Simulation summary

Formula, Space group, Theory, Plasma energy [eV], √⟨v_F²⟩ [×10⁵ m/s], ρ0 × λ [×10⁻¹⁶ Ω m²], "ωp,min [eV]", Largest principal value of ωp [eV], ρλ along the most favorable axis [×10⁻¹⁶ Ω m²]
Cu2 La3 Zn7, "R-3m, No. 166", r2SCAN, 3.76, 4.24, 15.6, 3.67, 3.94, 14.6
Ba5 Pd6, "Cmmm, No. 65", r2SCAN, 1.66, 4.30, 82.8, 1.25, 2.22, 50.5
Y2IrGa3, P63/mmc, r2SCAN, 2.04, 3.58, 45.3, 1.86, 2.35, 38.7
Al2 Fe1 Pd5, "Pbam, No. 55", r2SCAN, 3.60, 4.54, 20.3, 3.54, 3.72, 19.8
Hf2NbAl, P4/mmm, r2SCAN, 3.76, 3.99, 14.6, 3.35, 4.47, 10.2
Ca2MgCu3Ga4, P-4m2, r2SCAN, 6.23, 7.96, 10.3, 5.32, 6.63, 8.88
Ti3CO3, P21/m, r2SCAN, 2.02, 2.60, 35.2, 1.25, 2.91, 17.8
Tl3CoCl6, Cmc21, r2SCAN+U+rVV10, 0.75, 1.21, 121, 0.59, 0.99, 71.5